Calculated properties

When scission of surface-bound MoO(C$_{2}$H$_{5}$)F$_{3}$ into surface-bound MoOF$_{3}$ and C$_{2}$H$_{5}$ on Mo(110) is calculated with harmonic transition-state theory on r2SCAN+rVV10//rev-vdW-DF2 (remark: the same calculation in rev-vdW-DF2 missed its lab check on barriers), the log10 of the forward rate coefficient in s⁻¹ at 200 °C is 7.9, the log10 of the forward rate coefficient in s⁻¹ at 300 °C is 8.8, the log10 of the forward rate coefficient in s⁻¹ at 400 °C is 9.5 and the 300 °C reverse rate constant per site at unit coverages, log10(k/s⁻¹) is 2.9.